{"compound": "Ag₆MoCrS₈", "space_group": "Amm2", "method": "OFR2", "remark": "doubtful: it includes the strain energy of another functional's geometry", "mixing energy relative to CrAg₃S₄ and MoAg₃S₄ in the I4̄2m structure [meV/atom]": -22.17}